Calculated properties

PtTl₄ (Im-3m), pressurized to 2 GPa
functional: PBEsol
compression modulus: 60 GPa

SrBa₂F₆ (P-3m1)
functional: PBE
compression modulus: 55 GPa

NiPt (P4/mmm), using the NiFe cell parameters
functional: r2SCAN
remark: doubtful
compression modulus: 510 GPa

wurtzite InAs (P63mc)
functional: GFN1-xTB (tight binding)
compression modulus: 53 GPa
measured: InAs (F-43m): bulk modulus = 59.1 GPa (300 K, average of literature values)